DFT results

triclinic Sr5Co2Cr3O14 [P1]
functional: PBE+U
net spin moment: 0.25 μB per atom

cubic perovskite magnesium titanate
functional: WC
heat of formation: -2.59 eV per atom
experiment: MgTiO3 (geikielite, R-3): formation enthalpy = -1572.6 kJ/mol, or -3.2598 eV/atom (298.15 K)

CoSi2 [I4/mmm]
functional: DFT (LDA)
DOS within ~0.2 eV of EF: 0.353 states/eV per atom
average Fermi velocity: 5.877 10⁵ m/s

monoclinic RhMn3O6 [P2_1/c]
functional: PBE+U
net spin moment: 1.20 μB per atom

Li2HfWO6 [C2]
functional: DFT-PBE
softest optical mode frequency at q = 0 (negative if unstable): 76.29 cm⁻¹

cubic Fe3CuZn4 [Im-3m]
functional: DFT-PBE
remark: not the ground state
net spin moment: 0.00 μB per atom

Cu2Mn2AsSb [P4mm], +1.2% uniaxial strain along [001]
functional: DFT-PBEsol
remark: not the ground state
mean atomic volume: 15.2 Å³ per atom

wurtzite aluminum nitride, with the lattice vectors of WN
functional: DFT-PBE
softest optical mode frequency at q = 0 (negative if unstable): 106.5 cm⁻¹

orthorhombic HfWO5 [Pmc2_1]
functional: DFT-r2SCAN
remark: doubtful
hole effective mass (harmonic mean over directions): 5.006 m_e

tetragonal Pb2ZrSnO6 [P4mm], -0.75% (100) biaxial strain
functional: DFT-PBEsol
theoretical lowest direct bandgap: 2.562 eV

monoclinic ZrNb2MoN4 [Cm], +3% (100) biaxial strain
functional: DFT-PBE
DOS within ~0.2 eV of EF: 0.355 states/eV per atom
total energy per atom referenced to zero strain: 28.12 meV per atom
avg. in-plane stress (+ = tension): 12.14 GPa

tetradymite-type Sb2SeTe2 [R-3m], +2% biaxial strain in the (0001) plane, other dimensions held
functional: PBE+D3(BJ)
total energy per atom referenced to zero strain: 7.489 meV per atom
avg. in-plane stress (+ = tension): 1.965 GPa

tetragonal La2CoCuSb4 [P-4m2]
functional: PET-OMat-S (machine-learned potential)
remark: without LO-TO splitting
highest Γ-point phonon frequency: 185 cm⁻¹

tetragonal Pd2GeSi2 [I4/mmm]
functional: MACE-MPA-0 (machine-learned potential)
remark: doubtful: it relaxed to a cell whose proportions differ from the given one's by over 8%
K0: 115 GPa

tetragonal TiW2 [I4/mmm]
functional: DFT-PBEsol
mean atomic volume: 15.6 Å³ per atom

rhombohedral Co4NiSi10 [R-3m], +2% (0001) biaxial strain
functional: SevenNet-0 (machine-learned potential)
mean atomic volume: 13.2 Å³ per atom